| Crystal | Space group | System | Functional | Remark | Rate of change of the diffusion barrier with equibiaxial tensile strain in the (001) plane, lowest value over orientations [meV/%] | dE_m/dε for in-plane biaxial strain, (001) plane (ε > 0 in tension, max. over orientations) [meV/%] | Minimum strain derivative of the migration barrier over orientations, uniaxial stress along [110] (tensile strain positive) [meV/%] | Upper limit over orientations of the slope of hopping barrier versus tensile strain, uniaxial loading along [110] [meV/%] |
|---|---|---|---|---|---|---|---|---|
| cubic O₃Sc₂ | Ia3̄, cubic | migration of the Fe_{Sc}–v_{Sc} pair, path: the lowest for long-range travel, charge -3 | GGA-PBEsol | a rival form or path lies close; the supercell may bias an open shell's anisotropy; not checked against measurements | -40 | 123 | -59 | 87 |